First-principles data

With HSE06 hybrid DFT, we obtain for W substituting for V in VRh3 [Pm-3m] (1 in 8) an average DOS within approximately ±0.4 eV of the Fermi level of 0.417 states/eV per atom.
Calculations on neutral O in an interstitial position in CuZn15 [No. 187] (48-atom cell) with HSE06 hybrid DFT yield an average DOS within approximately ±0.4 eV of the Fermi level of 0.153 states/eV per atom.
Calculations on neutral C in an interstitial position in Ti3Cu [No. 223] (32-atom cell) with SOGGA yield an average DOS within approximately ±0.4 eV of the Fermi level of 1.144 states/eV per atom.
Calculations on substitutional Ag on the Ir site in Ti6IrPd [No. 200] (1 in 4) with r2SCAN meta-GGA yield an average DOS within approximately ±0.4 eV of the Fermi level of 1.258 states/eV per atom.
Calculations on AlB2-type magnesium diboride [No. 191] with TM yield an average DOS within approximately ±0.4 eV of the Fermi level of 0.218 states/eV per atom.
With HSE06 hybrid DFT, we obtain for Ta3W4N7 [No. 187] an average DOS within approximately ±0.4 eV of the Fermi level of 0.349 states/eV per atom.
Calculations on C substituting for N (site 4 of 8) in Y3Sc5N8 [Cm] (1 in 16) with DFT (PBEsol) yield an average DOS within approximately ±0.4 eV of the Fermi level of 0.181 states/eV per atom.
With SOGGA, we obtain for Li on a lattice site in face-centered cubic gold (1 in 27) (remark: doubtful) an average DOS within approximately ±0.4 eV of the Fermi level of 0.290 states/eV per atom.
With HSE06 hybrid DFT, we obtain for substitutional Si on the As site (next to 1 Ca, 3 Y and 2 Zr) in CaY2ZrAs4 [No. 10] (1 in 16) an average DOS within approximately ±0.4 eV of the Fermi level of 0.176 states/eV per atom.
With DFT-LDA, we obtain for HfZr3Sb2P2 [No. 156] an average DOS within approximately ±0.4 eV of the Fermi level of 0.312 states/eV per atom.
Calculations on Ag2CuSnS4 [No. 82] with r2SCAN meta-GGA yield an average DOS within approximately ±0.4 eV of the Fermi level of 0.569 states/eV per atom.
Calculations on In2AlTe4 [I-42m] with HSE06 hybrid DFT yield an average DOS within approximately ±0.4 eV of the Fermi level of 0.295 states/eV per atom.
Calculations on substitutional B on the C site (6-fold site) in Al8C3N4 [No. 166] (1 in 9) with r2SCAN meta-GGA yield an average DOS within approximately ±0.4 eV of the Fermi level of 0.072 states/eV per atom.
With HSE03, we obtain for a neutral Ag vacancy defect in Sc2AgAl2 [No. 127] (30-atom cell) an average DOS within approximately ±0.4 eV of the Fermi level of 0.576 states/eV per atom.
Calculations on a neutral Se vacancy (site 2 of 2) in PdNi3Se6 [R3] (30-atom cell) with vdW-DF yield an average DOS within approximately ±0.4 eV of the Fermi level of 0.633 states/eV per atom.
With DFT (PBEsol), we obtain for substitutional Ge on the Al site (next to 2 Ir and 6 Rh) in IrRh5Al6 [No. 12] (1 in 18) an average DOS within approximately ±0.4 eV of the Fermi level of 0.392 states/eV per atom.